First-principles data

formula & system & functional & remark & kinetic isotope effect on the forward rate, hydrogen over deuterium (at 125 °C) & kinetic isotope effect on the forward rate, hydrogen over deuterium (at 400 °C) \\
\hline
ordinary Si-O bond near the interface of SiO$_{2}$ with 4H-SiC(11$\bar{2}$0) & 0.2 Å into the 4H-SiC from interface 1, total charge 0, reaction: Si-O + H2O → Si-OH + H-O & r2SCAN + harmonic transition-state theory & one path at one site in one model; may include a change elsewhere in the stack; only H's modes are counted, with one too many at the saddle; no tunnelling; not checked against measurements & 1.1 & 1.1 \\
O vacancy near the interface of SiO$_{2}$-on-Si(001) (structure model 3) & 5.7 Å into the amorphous SiO2 from interface 1, total charge 0, reaction: Si-Si + NH3 → Si-NH2 + H-Si & r2SCAN + harmonic transition-state theory & one path at one site in one model; an end point may not be fully relaxed; may include a change elsewhere in the stack; more than one step, with one saddle converged; the path dips below its start; only H's modes are counted, with one too many at the saddle; no tunnelling; not checked against measurements & 1.2 & 1.1 \\
a Si dangling bond (backed by two Si and one O) near the interface of Al-doped HfO2/SiO2 on Si(001) & 0.4 Å into the Si from interface 4, the lower (001) face of Si against SiO2, total charge 0, reaction: Si• + H2 → Si-H + H & r2SCAN + harmonic transition-state theory & one path at one site in one model; the released atom ends up bonded, not free; an end point may not be fully relaxed; more than one step, with one saddle converged; the path dips below its start; the reactants have a lower arrangement; only H's modes are counted; no tunnelling; the same calculation in HSE06 missed its lab check & 4.6 & 2.8 \\